DFT results

KTlHgSnTe4 (I222) by LDA → mean electron effective mass 0.18 m_e